Computed values

PBEsol gives CuAu-I GaAlAs₂ (pressurized to 2 GPa) a relative volume variation of -2.615 %.

r2SCAN+rVV10 gives 3R-MoTe2 (R3m) (at 6 GPa) a relative volume variation of -10.55 %.

PBEsol predicts that Pt₃Ni₂Au (P4/mmm) (pressurized to 7.5 GPa) has a relative volume variation of -2.866 %.

r²SCAN gives PdNi2InSb (P3m1) (at 10 GPa) a relative volume variation of -6.153 %.

r²SCAN gives Co2NiCu3Sn6 (R-3) (at 16 GPa) a relative volume variation of -10.50 %.

r²SCAN predicts that AlB₄N₅ (R3m) (pressurized to 20 GPa) has a relative volume variation of -5.358 %.

r²SCAN gives scandium monotelluride (P6₃/mmc) (pressurized to 4.5 GPa) a relative volume variation of -5.679 %.

r²SCAN predicts that LaAg2Al2 (I4/mmm) (at 6 GPa) has a relative volume variation of -6.268 %.

PBEsol gives lithium boron nitride (P4₂/mnm) (pressurized to 5 GPa) a relative volume variation of -6.182 %.

PBEsol gives KNi₂Se₂ (I4/mmm) (pressurized to 4 GPa) a relative volume variation of -7.045 %.

r2SCAN+D3(BJ) predicts that MoVS₂Se₂ (P3m1) (pressurized to 2 GPa) has a relative volume variation of -3.914 %.

r²SCAN gives GeSi3 (P-4m2) (at 1 GPa) a relative volume variation of -1.085 %.

r²SCAN predicts that CaMg2Bi2 (P-3m1) (at 2 GPa) has a relative volume variation of -4.568 %.

r²SCAN predicts that In2Ga2As3Sb (P3m1) (at 1.5 GPa) has a relative volume variation of -2.478 %.

r²SCAN gives Sc₃InN₄ (I4/mmm) (pressurized to 6 GPa) a relative volume variation of -2.737 %.

r²SCAN predicts that V₂Pd (P4/nmm) (pressurized to 2 GPa) has a relative volume variation of -1.018 %.

r²SCAN predicts that YWN3 (R3c) (at 5 GPa) has a relative volume variation of -2.625 %.

PBEsol predicts that Ga₃NAs₂ (P3m1) (pressurized to 6 GPa) has a relative volume variation of -6.106 %.

r²SCAN predicts that CsLiTeCl₆ (P312) (pressurized to 2 GPa) has a relative volume variation of -10.45 %.

HSE06 predicts that CsKH2I4 (I422) (at 1.5 GPa) has a relative volume variation of -12.78 %.

r²SCAN gives HfMnAu4 (P4/mmm) (at 4 GPa) a relative volume variation of -2.507 %.

r²SCAN gives GaAlBAs₃ (P3m1) (pressurized to 10 GPa) a relative volume variation of -9.196 %.

r²SCAN predicts that InGa₂P₃ (I4̄m2) (pressurized to 8 GPa) has a relative volume variation of -7.938 %.

HSE06+D3 predicts that tetragonal CHN (I4mm) (at 3 GPa) has a relative volume variation of -22.36 %.